Simulation summary

TiSi (space group No. 62), freestanding nanowire (growth direction [010], diameter 1.02 nm), 20 atoms per repeat, as Ti10Si10 by RPBE on rescaled r²SCAN geometries => largest atomic magnetic moment 0.84 μB, lowest atomic magnetic moment (negative if opposed to the largest) -0.70 μB, net sum of the atomic magnetic moments (per 20-atom cell) 0.07 μB
gaseous SeF6, name: selenium hexafluoride by binary-encounter-Bethe (BEB) theory on G0W0 levels//ωB97X-D3(BJ) (remark: not checked against measurements) => total electron-impact ionization cross section at 500 eV 5.99 Å², total electron-impact ionization cross section at 1000 eV 3.85 Å²
amorphous Al₂O₃ film with TaN(001) top and bottom electrodes and 4.8 × 10¹⁴ cm⁻² of extra oxygen, O atom (bonded to 3 Al at 1.75 to 1.84 Å; 2.8 Å from the defect's centre; 3.6 Å into the amorphous Al2O3 from the electrode's outer plane) at interstitial O (2.0 Å into the amorphous Al2O3 from the electrode's outer plane) in a stack by PBEsol ΔSCF on r²SCAN geometries (remark: atoms' shifts narrowly missed their lab check; one small model of the interface; the stack has a lower, rebuilt form; includes a wider rearrangement of the stack; atoms move off their sites; the shift's zero is unsure by a few tenths of an eV) => core-level O 1s binding-energy shift (relative to the mean line 3 to 5.5 Å from the metal in the amorphous Al2O3 without the defect) -0.87 eV, initial-state part of the O 1s shift (relative to the mean line 3 to 5.5 Å from the metal in the amorphous Al2O3 without the defect) -0.88 eV, final-state (screening) part of the O 1s shift (relative to the mean line 3 to 5.5 Å from the metal in the amorphous Al2O3 without the defect) 0.01 eV
a-Si₃N₄ slab carrying 4.3 F and 4.3 NH per nm² of surface, etch step (*N)2(*NH)SiF + H2O(g) → (*N)(*NH)SiF(OH) + *NH (H2O breaking the Si-N back bond (to *N)), at the Si that starts bonded to F at 1.59, N at 1.69, N at 1.80 and N at 1.84 Å, whose 1.84 Å bond breaks, 1.16 nm² cell by r²SCAN+rVV10 (remark: its edge-sharing tetrahedra may be unusually reactive; one patch of a glass that a learned potential made; one site of one small amorphous model; the surface is metastable, as it has a lower form) => length of the new Si-O bond in the product 1.63 Å, length of the new N-H bond in the product 1.02 Å
monoclinic Ga₂O₃, selenium-on-oxygen substitution (Se_O), on the O site with 3 Ga neighbours at a mean 1.91 Å, net spin 0 μB at charge +4 and 1 μB at charge +3, in a metastable form at charge +4 by HISS (remark: it has rearranged away from the named sites; one charge is never the lowest (negative U); this method missed its lab check) => transition level above valence band (+4/+3) 2.19 eV, transition level below conduction band (+4/+3) 3.20 eV
amorphous In-Ga-Zn oxide (In:Ga:Zn = 4:1:1), O atom (bonded to 1 In, 1 Ga and 2 Zn; 3.90 Å from the defect) at interstitial H (charge -1; as a hydroxyl; nearest metals Zn at 2.4 Å, In at 2.7 Å, In at 3.1 Å, Ga at 3.1 Å and Ga at 3.2 Å) by r2SCAN (remark: not checked against measurements; a learned potential made the glass; it may ionize in a larger cell; metals trap two of the electrons, and in HSE06 such forms are almost never as stable as charge +1; includes a lasting rearrangement of the glass; without the cell's charged background, about 0.2 eV higher per unit of positive charge; with the core hole its sign may differ) => initial-state O 1s binding-energy shift (relative to its element's mean in the defect-free film) 0.08 eV, initial-state O 1s binding-energy shift (relative to the same atom without the defect) 0.16 eV
HCOOH adsorbed on Rh(111) precovered with 1.9 (MeCp) per nm², 1.57 nm² cell by r²SCAN+rVV10//rev-vdW-DF2 (remark: the same calculation in rev-vdW-DF2 missed its lab check on clean surfaces; an adsorbed state may be short-lived; the slab's lower magnetic state isn't used; the clean surface's cell may differ in width) => change in adsorption energy from the clean surface (positive if weaker) 0.14 eV
reaction H2* → 2 H* on Ni-terminated δ-Ni2Si(100) (axes b < a < c) precovered with 13.4 Si per nm², 1.05 nm² cell by rev-vdW-DF2 => H-H distance in the transition state (breaking bond) 1.00 Å, magnitude of the transition state's imaginary frequency (rigid slab) 726 cm-1, net Bader charge on the adsorbate in the transition state -0.36 e, zero-point correction to the forward barrier -0.05 eV
interstitial Nb in amorphous Ni₅₀Ta₅₀, relaxed from the largest voids, mean over sites by r2SCAN (remark: this method missed its lab check; a learned potential made the glass; other atoms move most in some hops; single hops understate the barrier to diffusion) => barrier of the easiest single hop 1.85 eV
(101) surface of α-cristobalite SiO₂ with 4.9 Q³ silanols/nm², band of the Si-O stretch of O bonded to Si and Y (the higher in wavenumber of 2 such; one mode per cell) at the reacting site after the step Y-O-H* + HfCl4 → Y-O-HfCl3* + HCl (earlier: YCp3 binds at O-H and loses Cp as CpH, then H2O replaces the grafted group's Cp with OH, releasing CpH (twice)), 1.6 nm² cell by rev-vdW-DF2 (remark: not checked against measurements; one OH had gained or lost an atom beforehand, which the equation doesn't show; the product may have lower forms) => infrared intensity (per cell, field normal to the surface) 340 km/mol
SiH₂Cl on the Si-terminated tetragonal MoSi₂(112) surface at an initial I coverage of 5.6 atoms/nm², 1.24 nm² cell by rev-vdW-DF2 (remark: the surface itself rearranges; the layer rearranges into a higher form than its reference, and a lower one may exist; an adsorbed state may be short-lived; the search may have missed a lower arrangement of the layer) => net Bader charge on the adsorbate -0.03 e, work function change on adsorption -0.13 eV, highest harmonic wavenumber of the adsorbate 2176 cm-1
reaction SiH2Cl2* → SiH2Cl* + Cl* on Si-terminated IrSi(011) (axes b < a < c) precovered with 2.5 CH2CHCH2 per nm², 1.57 nm² cell by RPBE//rev-vdW-DF2 (remark: DFT didn't follow the whole path; the clean surface's value is doubtful) => energy of the transition state less that on the clean surface, both relative to the gas 1.16 eV